Calculated properties

At the r2SCAN level, O vacancy in amorphous In–Ga–Zn–O with a cation ratio In:Ga:Zn of 1:4:1 (model 2 (174 atoms/cell)) (remark: a learned potential made the glass; not checked against measurements) shows a mean energy over all O sites relative to the most stable form found, charge +2, each only locally relaxed of 1.40 eV and an energy standard deviation over every O site, q = +2, local relaxation only of 0.74 eV.